Simulation summary

When BaPd2Sb (space group R-3m, #166) is calculated with PBEsol, the θ_D from elastic constants is 201.2 K. When KSeO4 (space group P-1) is calculated with PBEsol, the θ_D from elastic constants is 221.1 K. We ran PBEsol on LaPtAuIn (space group R3m, #160) and found that its θ_D from elastic constants is 184.3 K. When Ca4PbTeSe4 (space group I4/m) is calculated with PBEsol, the θ_D from elastic constants is 270.8 K. We ran PET-OMat-S (machine-learned potential) on MgMnSn (space group P4/nmm, #129) and found that its θ_D from elastic constants is 224.1 K. We ran PBEsol on Sc2O2S (scandium oxysulfide) (space group P-3m1, #164) and found that its θ_D from elastic constants is 629.8 K. We ran PBEsol on Ga3AlAs2Sb2 (space group Cmm2, #35) and found that its θ_D from elastic constants is 293.1 K. We ran PBEsol on Ga2SSe2 (space group Imm2, #44) and found that its θ_D from elastic constants is 245.9 K. We ran PBEsol on Mg4S3Te (space group R3m, #160) and found that its θ_D from elastic constants is 278.3 K. We ran PBEsol on Cs3GaF6 (space group P-1, #2) and found that its θ_D from elastic constants is 137.8 K. When Sn4S7Te (space group R3m, #160) is calculated with HSE06, the θ_D from elastic constants is 272.2 K. We ran PBEsol on NaBC (space group P-6m2, #187) and found that its θ_D from elastic constants is 996.8 K.